DFT results

formula  symmetry  case  theory  E_surf [J m-2]
cubic Zr6AuIn intermetallic  Pm-3  (201) surface  r²SCAN  1.89